MACE-MPA-0 (machine-learned potential) predicts that CoNi4AlSi4 (No. 65) (remark: doubtful: the cell and its end members may not have kept one structure) has an energy of mixing ΔE_mix (reference states: CoNi4Al5 and CoNi4Si5, both in space group Cmmm) of -25.96 meV/atom.